Computed values

Formula	Space group	Method	Remark	Mixing energy relative to Sn3SeTe2 and Sn3SeS2 in the Immm structure [meV/atom]
S3Se2Sn6Te	C2	HSE06 hybrid DFT	doubtful: the cell and its end members may not have kept one structure	4.077